Computed values

| crystal | symmetry | case | functional | result |
|---|---|---|---|---|
| Pt3Ge | I4/mcm | (101) surface | RPBE | RPBE adsorption energy of H -0.41 eV; RPBE adsorption energy of S -1.05 eV; difference in energy of adsorption (H minus S) at the GGA-RPBE level 0.64 eV |
| ZnMo6S8 | P1 | (100) surface | RPBE | RPBE adsorption energy of H 0.14 eV |
| TiPt5P | P4/mmm | (001) surface | RPBE | RPBE adsorption energy of H -0.14 eV |
| Pr2Rh3Ge | R-3m | (01-12) surface | RPBE | RPBE adsorption energy of H -0.85 eV; E_ads of CH3 (RPBE) 0.62 eV; RPBE adsorption energy difference ΔE_H − ΔE_CH3 -1.47 eV |